Calculated properties

[DFT-r2SCAN] tetragonal Ge1 Ni1 Pd1 (space group P4/nmm, No. 129): phonon cutoff energy = 38 meV
[DFT-r2SCAN] tetragonal Ga1 Zr1 (space group I41/amd, No. 141): phonon cutoff energy = 32 meV
[DFT-r2SCAN] orthorhombic Ga3 Zn3 Zr2 (space group Pmmm, No. 47): phonon cutoff energy = 32 meV
[DFT-r2SCAN] tetragonal P4 S1 Y5 (space group I4/m, No. 87): phonon cutoff energy = 40 meV
[DFT-r2SCAN] D011 NiAl3: phonon cutoff energy = 52 meV
[PBEsol + spin-orbit coupling] tetragonal Hf1 Se1 Si1 (space group P4/nmm, No. 129): phonon cutoff energy = 49 meV
[DFT-r2SCAN] orthorhombic Al1 La1 (space group Cmcm, No. 63): phonon cutoff energy = 40 meV
[DFT-r2SCAN] PrMg3 (space group Fm-3m): phonon cutoff energy = 29 meV
[PBEsol on HSE06 bands + spin-orbit coupling] Li2TaNbO6 (space group R3), electrons (remark: The mobility isn't shown to be converged with the carriers' mesh of wavevectors; The conductivity mass isn't shown to be converged with the carriers' mesh of wavevectors): phonon cutoff energy = 109 meV
[DFT-r2SCAN] tetragonal In1 La2 Zn7 (space group P-4m2, No. 115): phonon cutoff energy = 27 meV
[DFT-r2SCAN] Heusler ScCu2In (space group Fm-3m, No. 225): phonon cutoff energy = 30 meV
[DFT-r2SCAN] trigonal La1 Mg1 P2 Pd2 (space group P-3m1, No. 164): phonon cutoff energy = 41 meV
[PBEsol + spin-orbit coupling] tetragonal As1 Si1 Ta1 (space group P4/nmm, No. 129): phonon cutoff energy = 60 meV
[DFT-r2SCAN] C15 LaRh2: phonon cutoff energy = 29 meV
[DFT-r2SCAN] orthorhombic Ag1 Ca1 La1 Si3 (space group Fmmm, No. 69): phonon cutoff energy = 55 meV
[DFT-r2SCAN] hexagonal Ga4 Mg1 Yb1 (space group P-6m2, No. 187): phonon cutoff energy = 29 meV
[DFT-r2SCAN] Ti2AlC MAX phase (space group P63/mmc): phonon cutoff energy = 85 meV
[DFT-r2SCAN] Ti5Ru4Zn (space group P4/mmm): phonon cutoff energy = 46 meV
[DFT-r2SCAN] Zr4BN3 (space group Pm-3m): phonon cutoff energy = 82 meV
[DFT-r2SCAN] orthorhombic Li1 N1 (space group Immm, No. 71): phonon cutoff energy = 190 meV
[PBEsol + spin-orbit coupling] Ta3Sn (space group Pm-3n): phonon cutoff energy = 25 meV
[PBEsol on HSE06 bands + spin-orbit coupling] InAl3Sb4 (space group P-43m), electrons: phonon cutoff energy = 40 meV
[PBEsol + spin-orbit coupling] MgRhIr2 (space group Imm2): phonon cutoff energy = 50 meV
[PBEsol + spin-orbit coupling] tetragonal Hg1 P1 Pt5 (space group P4/mmm, No. 123): phonon cutoff energy = 42 meV